First-principles data

rhombohedral Pt2Cu3 (No. 166) by GGA-PBEsol => volume 13.1 Å³ per atom
rhombohedral Hf3S2SeTe3 (No. 146), biaxial ε∥ = -2%, (0001) plane by r2SCAN+D3(BJ) => density of states within about 0.2 eV of the Fermi level 0.169 states/eV per atom, energy relative to the unstrained cell 8.069 meV/atom, mean in-plane stress, positive in tension -2.344 GPa
tetragonal BeHg3S4 (No. 121) by DD-PBE0 => calculated smallest direct gap 1.242 eV
tetragonal TaNb2C2 (No. 127) by PET-OMat-S (machine-learned potential) => elastic Debye temperature 473.4 K
3R-molybdenum diselenide by DD-RSH-CAM => calculated smallest direct gap 2.027 eV [observed: MoSe2 (P63/mmc): smallest direct gap = 1.42 eV (bulk)]
trigonal InAl2AsBi2 (No. 156) by DFT-LDA => energy of formation -0.05 eV per atom
rhombohedral CdPb3S3Se (No. 160) by r2SCAN+rVV10+SOC => energy of formation -0.63 eV per atom
orthorhombic In4PNSb2 (No. 38) by PET-MAD-S 1.6 (machine-learned potential) (remark: without LO-TO splitting) => top optical phonon 431 cm⁻¹
cubic Cu2Al (No. 225), at the lattice parameters of Au2Al by HISS => calculated band gap 0.00 eV
tetragonal Ga4BAs5 (No. 119), +2% axial strain in the [100] direction by GFN1-xTB (tight binding) => energy relative to the unstrained cell 2.507 meV/atom, uniaxial stress, positive in tension 1.829 GPa
hexagonal NaBrF2 (No. 194) by DFT-LDA (remark: without LO-TO splitting) => top optical phonon 541 cm⁻¹
orthorhombic GeSi3 (No. 59), biaxial ε∥ = +3%, (001) plane by GGA-PBEsol (remark: doubtful: the gap is so narrow that the bands may be crossed or inverted) => calculated smallest direct gap 0.378 eV